Computed values

With rev-vdW-DF2, we obtain for the band of the bend of OH bonded to two Hf (the lower in wavenumber of 2 such; one mode per cell) at the reacting site before the step O-H* + ZnEt2 → O-ZnEt* + C2H6 on hydroxylated m-HfO2(-111) surface (OH coverage: 2.3 nm⁻² terminal, 2.3 nm⁻² bridging) (simulation cell of 1.3 nm²) (remark: such values missed their lab check in r2SCAN+rVV10) a harmonic wavenumber of 947 cm-1.
Calculations on the band of the Si-H stretch of SiH bonded to three Si (3 modes per cell) at the reacting site after the step AsH3(g) → AsH2* + H* (at two bonded surface atoms (bare Si and bare Si)) on otherwise H-passivated (110) surface of Si (simulation cell of 1.3 nm²) with r2SCAN+rVV10 (remark: the product may have lower forms) yield a harmonic wavenumber (intensity-weighted mean) of 2158 cm-1, an anharmonic wavenumber (Morse estimate) of 2079 cm-1 and a harmonic wavenumber with D in place of H of 1550 cm-1.